DFT results

Task: estimate the rev-vdW-DF2 result for N2O* → N2* + O* on Ru(0001) precovered with 2.9 CH2CHCH2/nm² (slab cell with a surface area of 1.02 nm²).
Answer: d_TS(N-O), breaking bond 1.68 Å, magnitude of the TS imaginary frequency with the slab atoms held fixed 423 cm⁻¹, total net Bader charge of the adsorbed species in the TS geometry -1.30 e and E_ZPE(TS) − E_ZPE(IS) -0.03 eV